Computed values

r²SCAN run on Sc2RhSi [Amm2] finished: stiffness coefficient c11 = 176 GPa, stiffness coefficient c12 = 104 GPa, stiffness coefficient c13 = 88.2 GPa, stiffness coefficient c22 = 104 GPa, stiffness coefficient c23 = 72.8 GPa, stiffness coefficient c33 = 191 GPa
r²SCAN run on CaNi₃As₂ [C2/m] finished: N(EF) = 0.53 per eV per atom